Q: What does transition-state theory on r2SCAN+rVV10 (no better than guessing on published processes) give for the initial uptake of bis(cyclopentadienyl)dimethylhafnium with no inhibitor on oxidised Co versus amorphous SiO2 pair: wurtzite CoO(0001) (5.7 bridging OH nm⁻²) against SiO2 with 4.1 OH nm⁻² (precursor pressure of 10 Pa) (remark: this method missed its lab check on sticking probabilities; first steps on ideal surfaces, not a film's selectivity; one patch of a glass that a learned potential made; the slab has a lower form; this approach missed its lab check on selectivity; uptake on oxidised Co is rough)?
A: The base-10 logarithm of the oxidized-Co-to-SiO2 uptake rate ratio at 150 °C is -3.0, the base-10 logarithm of the oxidized-Co-to-SiO2 uptake rate ratio at 250 °C is -3.6 and the base-10 logarithm of the oxidized-Co-to-SiO2 uptake rate ratio at 350 °C is -3.7.